r2SCAN+rVV10 gives monoclinic AsHgP (C2) (remark: metallic, and in good metals electrons carry most of the heat) a Pugh ratio (K/G) of 2.46, a speed of longitudinal sound waves of 2.63 km s⁻¹, a transverse sound velocity of 1.35 km s⁻¹, a Debye sound velocity v_D of 1.51 km s⁻¹, a Debye temperature (Θ_D) of 160 K and a lower limit of lattice thermal conductivity of 0.37 W m-1 K-1. r²SCAN gives rhombohedral Ga2(SeO4)3 (gallium selenate) (R-3) a Pugh ratio (K/G) of 1.71, a speed of longitudinal sound waves of 5.03 km s⁻¹, a transverse sound velocity of 2.88 km s⁻¹, a Debye sound velocity v_D of 3.20 km s⁻¹, a Debye temperature (Θ_D) of 399 K and a lower limit of lattice thermal conductivity of 1.1 W m-1 K-1. r²SCAN gives monoclinic BaIrLa2O8 (P2/m) a Pugh ratio (K/G) of 2.24, a speed of longitudinal sound waves of 5.08 km s⁻¹, a transverse sound velocity of 2.69 km s⁻¹, a Debye sound velocity v_D of 3.01 km s⁻¹, a Debye temperature (Θ_D) of 374 K and a lower limit of lattice thermal conductivity of 1.0 W m-1 K-1. r²SCAN predicts that cubic GaNiPdSc (F-43m) (remark: metallic, and in good metals electrons carry most of the heat) has a Pugh ratio (K/G) of 3.65, a speed of longitudinal sound waves of 4.97 km s⁻¹, a transverse sound velocity of 2.23 km s⁻¹, a Debye sound velocity v_D of 2.51 km s⁻¹, a Debye temperature (Θ_D) of 305 K and a lower limit of lattice thermal conductivity of 0.87 W m-1 K-1.